According to HISS+SOC, K substituting for Cs in CsCaInBr6 in P312 (1 in 6) has a calculated largest spacing between adjacent energy levels near the Fermi level of 4.567 eV and a calculated ε(lowest unoccupied) − ε(highest occupied) of 4.567 eV.

According to PBE0, neutral V(S) (site 3 of 3) in Cd3Hg3S5Te in No. 8 (36-atom cell) has a calculated largest spacing between adjacent energy levels near the Fermi level of 2.546 eV and a calculated ε(lowest unoccupied) − ε(highest occupied) of 2.546 eV.